Computed values

crystal, system, method, remark, Gibbs energy of the reactant complex relative to the separated reactants (25 °C) [kJ/mol], "Gibbs energy of the transition state relative to the separated reactants (Ti-O breaks, 25 °C) [kJ/mol]", Gibbs energy of the product complex relative to the separated reactants (25 °C) [kJ/mol]
"Ti–O bond scission in Ti(OH)₃-OTi(OH)₃, a molecular model of TiO₂, via acidic hydrolysis with H₃O⁺ in water", "2 further explicit waters, etchant at 1 mol/L, hydrolysis", ωB97M-V/C-PCM//B3LYP-D4, "this method missed its lab check; includes the metal's uptake of water; the metal may hold too few waters; forms with a further bridge, which can be much lower, were left out", -36.4, -5.9, -1.5